First-principles data

DFT (PBEsol) run on Ta2NbRu3 [P4/mmm], +0.75% shear strain between [100] and [001] finished: mean distance to the nearest neighbour = 2.679 Å, shortest distance from Ru to its first shell of neighbours = 2.632 Å, longest distance from Ru to its first shell of neighbours = 3.207 Å
DFT (PBE) run on Al₃Ga₃PAs₅ [P3m1, no. 156], in the In₃Al₃PAs₅ lattice finished: mean distance to the nearest neighbour = 2.546 Å, mean distance from the Ga site to its 4 nearest neighbours = 2.569 Å
DFT (PBE) run on ordered In₀.₂₅Ga₀.₃₇₅Al₀.₃₇₅N [Pm, no. 6], shear strain of +1.12% between the [001] and [010] directions finished: mean distance to the nearest neighbour = 1.947 Å, shortest distance from In to its first shell of neighbours = 2.085 Å, longest distance from In to its first shell of neighbours = 2.208 Å
DFT (PBE) run on Mo₂WNbS₅Se₃, 2D sheet, biaxially strained in plane by -2% finished: mean distance to the nearest neighbour = 2.440 Å, height between the outermost atoms = 3.527 Å, shortest distance from Mo to its first shell of neighbours = 2.404 Å, longest distance from Mo to its first shell of neighbours = 2.556 Å
DFT (PBEsol) run on tungsten ditelluride (WTe₂), 2D sheet, biaxially strained in plane by -1% finished: mean distance to the nearest neighbour = 2.703 Å, height between the outermost atoms = 3.651 Å, shortest distance from Te to its first shell of neighbours = 2.703 Å, longest distance from Te to its first shell of neighbours = 2.703 Å
DFT (PBEsol) run on Al₂InP₃ [Imm2, no. 44], in the InGa₂P₃ lattice finished: mean distance to the nearest neighbour = 2.383 Å, mean distance from the Al site to its 4 nearest neighbours = 2.366 Å
DFT (PBEsol) run on BiSbTe3, sheet, -0.75% biaxial strain in its plane finished: mean distance to the nearest neighbour = 3.018 Å, height between the outermost atoms = 7.527 Å, shortest distance from Sb to its first shell of neighbours = 2.958 Å, longest distance from Sb to its first shell of neighbours = 3.172 Å
DFT (PBEsol) run on NiCoRuSi₆ [P3m1, no. 156], shear strain of +6.75% between the [0001] and [11̄00] directions finished: mean distance to the nearest neighbour = 2.308 Å, shortest distance from Co to its first shell of neighbours = 2.266 Å, longest distance from Co to its first shell of neighbours = 2.368 Å
r2SCAN meta-GGA run on NbTiSr₂O₆ [P4/mmm, no. 123], uniaxial ε_[110] = +2.4%, ε⊥ = 0 finished: mean distance to the nearest neighbour = 2.149 Å, shortest distance from Sr to its first shell of neighbours = 2.748 Å, longest distance from Sr to its first shell of neighbours = 2.917 Å
DFT (PBEsol) run on ScSbSeTe₂, 2D sheet finished: mean distance to the nearest neighbour = 2.829 Å, height between the outermost atoms = 6.950 Å, lattice constant a = 4.035 Å, lattice constant b = 7.094 Å, mean distance from the Sc site to its 6 nearest neighbours = 2.848 Å
DFT (PBEsol) run on Ru₃PdSi₄ [Amm2, no. 38], in the PdNi₃Si₄ lattice finished: mean distance to the nearest neighbour = 2.283 Å, mean distance from the Ru site to its 6 nearest neighbours = 2.391 Å
DFT (PBEsol) run on AlN [F-43m], +2% biaxial strain in the (111) plane, other dimensions held finished: mean distance to the nearest neighbour = 1.908 Å, shortest distance from N to its first shell of neighbours = 1.908 Å, longest distance from N to its first shell of neighbours = 1.925 Å
DFT (PBEsol) run on Ni3Au [R-3m], +1.5% shear strain between [1-100] and [11-20] finished: mean distance to the nearest neighbour = 2.466 Å, shortest distance from Ni to its first shell of neighbours = 2.414 Å, longest distance from Ni to its first shell of neighbours = 2.709 Å
DFT (PBE) run on CoTiSi [P6̄2m, no. 189], +1% biaxial (0001) strain at constant perpendicular cell length finished: mean distance to the nearest neighbour = 2.433 Å, shortest distance from Si to its first shell of neighbours = 2.351 Å, longest distance from Si to its first shell of neighbours = 2.633 Å
DFT (PBEsol) run on MoTaS₄, 2D sheet finished: mean distance to the nearest neighbour = 2.415 Å, height between the outermost atoms = 3.116 Å, lattice constant a = 3.233 Å, lattice constant b = 5.606 Å, mean distance from the Ta site to its 6 nearest neighbours = 2.441 Å
DFT (PBEsol) run on PtNi3Al4 [Cmmm], +4.5% shear strain between [001] and [010] finished: mean distance to the nearest neighbour = 2.467 Å, shortest distance from Al to its first shell of neighbours = 2.448 Å, longest distance from Al to its first shell of neighbours = 3.104 Å